With PBEsol ΔSCF on r²SCAN geometries, we obtain for an added Al atom (bonded to 1 O at 1.79 Å and 4 N at 2.09 to 2.15 Å; 0.3 Å outside the electrode's outer plane) at Al on Ti's site (0.3 Å outside the electrode's outer plane) in a stack of TiN(001)/amorphous Ta2O5/TiN(001) with an excess of 5.2 O atoms nm⁻² (remark: atoms' shifts narrowly missed their lab check; one small model of the interface; the oxide's binding energies are probably too high) a core-level Al 2p binding energy (from the Fermi level, calibrated to one measured line) of 74.40 eV. With ωB97X-D3(BJ), we obtain for the gas-phase reaction HfCp2Cl2 + HOSiH2OSiH2OH → Hf(OSiH2OSiH2OH)CpCl2 + CpH (second reactant: a molecular model of a pair of neighbouring silanols; surface modeled: silica) (remark: the new group bends back onto the metal, which a surface may not allow) a Hf-O distance (new bond in the first product) of 1.97 Å, a Hf-O Mayer bond order (new bond in the first product) of 0.94, a H-O distance (new bond in the first product) of 0.97 Å, a H-O Mayer bond order (new bond in the first product) of 0.88 and a Hirshfeld charge on the Hf in the first product of 0.62 e. With r²SCAN on HSE06 geometries, we obtain for a Mn_Ga center in zincblende GaP in F-43m, cubic (charge 0, spin 2, about C3v symmetry, nucleus: P with 3 Ga at 2.34 to 2.35 Å and 1 Mn at 2.40 Å, 2.4 Å from the atom with the most spin, mean of 3 alike) a net spin on the atom (in its Voronoi cell) of -0.002 electrons. With rev-vdW-DF2, we obtain for TiCpCl3 adsorbed on Al-terminated Al3Ti(110) precovered with 5.0 C2H5 per nm² (1.4 nm² cell) a work function change on adsorption of 0.05 eV and a highest harmonic wavenumber of the adsorbate of 3167 cm-1. Calculations on the reaction AlH3(N(CH3)3)* → AlH2(N(CH3)3)* + H* on Al/Rh-terminated RhAl(110) precovered with 15.8 Rh per nm² (1.01 nm² cell) with harmonic transition-state theory on rev-vdW-DF2 (remark: this method missed its lab check on clean surfaces' barriers; an adsorbed state may be short-lived; it may split as it lands; may be too fast, as any rise to the separated fragments isn't counted) yield a log10 of the forward rate constant in s⁻¹ (200 °C) of 13.0, a log10 of the forward rate constant in s⁻¹ (300 °C) of 13.0 and a log10 of the forward rate constant in s⁻¹ (400 °C) of 13.0. Calculations on a Va_Si-Al_Si pair in c-Si (in its lowest form at each charge) with hybrid DFT (HSE06) (remark: energies and stresses disagree on it) yield a relaxation volume (charge +1, Fermi level at the valence band top) of -7.8 Å³ and a relaxation volume (charge +1, Fermi level at the conduction band bottom) of -10.6 Å³. With DFT (r2SCAN), we obtain for an O atom (bonded to 1 In and 2 Ga; 2.68 Å from the defect) at an O vacancy holding one H (charge -1; as H on metal; the missing O was bonded to 3 In and 1 Zn; nearest metals In at 1.8 Å, In at 2.1 Å, Zn at 2.2 Å, In at 2.3 Å and Ga at 3.2 Å) in amorphous 2:1:1 indium-gallium-zinc oxide (remark: not checked against measurements; a learned potential made the glass; it may ionize in a larger cell; metals trap two of the electrons, and in HSE06 such forms are almost never as stable as charge +1; without the cell's charged background, about 0.2 eV higher per unit of positive charge; with the core hole its sign may differ) an initial-state O 1s binding-energy shift (relative to its element's mean in the defect-free film) of 0.14 eV and an initial-state O 1s binding-energy shift (relative to the same atom without the defect) of -0.04 eV. With DFT (r2SCAN), we obtain for an O atom (bonded to 4 Zn at 1.94 to 2.16 Å) in amorphous oxide of Ga and Zn in the atomic ratio 1:5 (defect-free, quenched sample 7) (remark: such values missed their lab check; a learned potential made the glass) a quadrupole coupling C_Q of ¹⁷O of 2.55 MHz and a field-gradient asymmetry η of 0.49. With DFT (r2SCAN), we obtain for a freestanding 1.24-nm-thick (111)-oriented thin film of orthorhombic TiSi2 in Fddd, orthorhombic (with a the shortest axis and c the longest, 20 atomic layers, both faces Si-terminated and cut 0.28 Å above the next Si layer, with 4.4 Cl atoms/nm² adsorbed in an ordered layer on the top face, 300 K, current along [10-1]) (remark: not checked against measurements) a ballistic conductance per width (Fermi level shifted by -0.2 eV) of 6.17 G₀/nm, a ballistic conductance per width (Fermi level shifted by -0.1 eV) of 5.96 G₀/nm, a ballistic conductance per width (Fermi level shifted by +0.1 eV) of 5.74 G₀/nm and a ballistic conductance per width (Fermi level shifted by +0.2 eV) of 5.74 G₀/nm. Calculations on an As_i center in cubic GaAl3P4 in P-43m, cubic (an ordered alloy, with the pure elements as reservoirs) with hybrid DFT (HSE06) (remark: a lower state may be missing; not checked against measurements) yield a formation energy with Fermi level in mid gap of 3.66 eV, a most stable charge with Fermi level in mid gap of 1 e, a formation energy with Fermi level at valence band top (charge +1) of 2.50 eV and a formation energy with Fermi level at valence band top (charge -1) of 5.57 eV. Calculations on the step Ru(acac)2(CO)2* → Ru(acac)(CO)2* + acac* on an Ru(0001) slab carrying 5.7 preadsorbed CO per nm² (1.59 nm² cell, acac: acetylacetonate) with RPBE//rev-vdW-DF2 (remark: a lower path may have been missed; DFT didn't follow the whole path; the reactant is unbound in this method, so this means little) yield an activation barrier from the adsorbed reactant of 0.81 eV. Calculations on a Sn_C-O_C pair in cubic diamond (C) (charge -1, spin 1/2, about C1 symmetry, nucleus: Sn with 1 O at 1.84 Å and 7 C at 1.92 to 2.56 Å, part of the defect, 2.52 Å from the atom with the most spin) with PBEsol on HSE06 geometries (remark: the isotropic part lacks core polarization) yield an isotropic ¹¹⁹Sn hyperfine coupling a of 146 MHz and an axial ¹¹⁹Sn hyperfine coupling b (A∥ = a + 2b) of -7.08 MHz. With r²SCAN on HSE06 geometries, we obtain for a Sc_Hf-C_O pair in ferroelectric orthorhombic HfO2 (charge 0, spin 1/2, on the O site with 3 Hf at a mean 2.10 Å, about C1 symmetry, nucleus: Hf with 7 O at 2.03 to 2.25 Å, 4.64 Å from the atom with the most spin) (remark: this charge is never the stable one; the electron may be partly the host's own; the isotropic part lacks core polarization) an isotropic ¹⁷⁷Hf hyperfine coupling a of 11.2 MHz and an axial ¹⁷⁷Hf hyperfine coupling b (A∥ = a + 2b) of 0.56 MHz. With rev-vdW-DF2, we obtain for Br–H bond cleavage in HBr* on Si-terminated tetragonal MoSi2(112) precovered to 6.5 Br per nm² (1.24 nm² cell) (remark: this method missed its lab check on clean surfaces' barriers; the surface itself rearranges; the layer has a lower arrangement that the search missed) an activation barrier from the adsorbed reactant of 0.36 eV. Calculations on hexagonal TaN in P-6m2, hexagonal (WC-type structure, in shear on (11-20) along [0001], other stresses relaxed) with RPBE yield a true shear stress (at 1.4% shear strain) of 3.12 GPa, a true shear stress (at 3.5% shear strain) of 7.73 GPa, a true shear stress (at 7% shear strain) of 15.0 GPa, a true shear stress (at 10.5% shear strain) of 21.3 GPa and a true shear stress (at 14% shear strain) of 26.4 GPa. Calculations on a Si dangling bond (backed by one Ge, one O and one Si) near the interface of HfO2/SiO2 on Si0.5Ge0.5(001) strained to Si (0.7 Å into the Si0.5Ge0.5 from interface 1, the upper (001) face of Si0.5Ge0.5 against SiO2, total charge 0, reaction: Si• + NH3 → Si-NH2 + H) with HISS (remark: one path at one site in one model; the released atom ends up bonded, not free; more than one step, with one saddle converged; not checked against measurements) yield a reverse barrier of 1.62 eV. Calculations on Mo(CO)6 adsorbed on hydroxylated β-Ga2O3(010) with 5.8 terminal OH and 5.8 bridging OH per nm² (coverage 0.73 per nm², intact) with RPBE-D3//r²SCAN+rVV10 (remark: not checked against measurements) yield an adsorption energy (negative if bound) of -0.60 eV. With r²SCAN+rVV10 on r²SCAN geometries, we obtain for In_i in amorphous Ga2O3 (charge +3, mean over cells) (remark: not checked against measurements; a learned potential made the glass) a barrier to migrate 10 Å from its lowest site of 2.94 eV. Calculations on the vapor-phase ligand metathesis of TaH(CH3)3Cl with BH3 giving TaH2(CH3)3 and BH2Cl with collision-limit rate theory on PBE0-D3(BJ)//ωB97X-D3(BJ) (remark: not checked against measurements; no saddle was found, and the real rate may be far lower; the pair may be trapped as a complex) yield a log10 of an upper bound on the rate constant in cm³ molecule⁻¹ s⁻¹ (100 °C, high-pressure limit) of -18.5, a log10 of an upper bound on the rate constant in cm³ molecule⁻¹ s⁻¹ (200 °C, high-pressure limit) of -16.2, a log10 of an upper bound on the rate constant in cm³ molecule⁻¹ s⁻¹ (300 °C, high-pressure limit) of -14.8 and a log10 of an upper bound on the rate constant in cm³ molecule⁻¹ s⁻¹ (400 °C, high-pressure limit) of -13.7. With DFT (r2SCAN), we obtain for Cl diffusion along the coincidence interface of Mo(110) with bcc Ta(110) (matched at 9:8 surface cells, rotated by 19.5°, Ta strained by 1.1% and 1.1%) (remark: this method missed its lab check; an idealized interface; metastable, as the host can rebuild around the defect; the defect probably lies lower away from the interface; an atom of the conductor has entered the other material) a migration barrier of the Cl interstitial or interstitialcy (along [-111]) of 0.60 eV and a migration barrier of the Cl interstitial or interstitialcy (along [1-12]) of 0.60 eV. Calculations on an In atom (bonded to 5 O; to 6 O without the defect; 2.18 Å from the defect) at an O vacancy with one H 2.9 Å away (charge -1; as H on metal; the missing O was bonded to 3 In and 1 Zn; the metals nearest to the vacant site are In at 1.9 Å, In at 2.1 Å, Zn at 2.2 Å, In at 2.2 Å and In at 3.6 Å) in amorphous 4:1:1 indium-gallium-zinc oxide with DFT (r2SCAN) (remark: not checked against measurements; a learned potential made the glass; it may ionize in a larger cell; metals trap two of the electrons, and in HSE06 such forms are almost never as stable as charge +1; without the cell's charged background, about 0.2 eV higher per unit of positive charge; with the core hole its sign may differ) yield an initial-state In 1s binding-energy shift (relative to its element's mean in the defect-free film) of 0.40 eV and an initial-state In 1s binding-energy shift (relative to the same atom without the defect) of 0.25 eV. With HSE06 on r²SCAN geometries, we obtain for Ir_i in amorphous Na2Si2O5 (charge -1, Fermi level at mid-gap, mean over cells' lowest sites) (remark: not checked against measurements; a learned potential made the glass) a solution energy (against a free Ir atom) of -1.48 eV. Calculations on Ca-Zr co-doped wurtzite AlN with 8.33% Ca and 8.33% Zr on the cation sites ((0001) film at +2% biaxial strain, one quasi-random Al40Ca4Zr4N48 cell, uniform polarization reversal through the layered hexagonal structure) with DFT-PBEsol (remark: not checked against measurements) yield a switching barrier of 197.8 meV per formula unit, an energy of the reversed state relative to the start, with the dopants left in place of 10.5 meV per formula unit and a spontaneous polarization (half the charge switched along c) of 109.1 μC/cm². With DFT (r2SCAN), we obtain for a H_i-C_O pair in HfZrO4 in Pc, monoclinic (on the O site with 2 Hf + 1 Zr neighbours at a mean 2.11 Å, net spin 1 μB at charge +2 and 0 μB at charge +1, in a metastable form at charge +1) (remark: it has rearranged away from the named sites; one charge is never the lowest (negative U); such values missed their lab check) an emission width at 0 K (electron capture at charge +2) of 0.54 eV.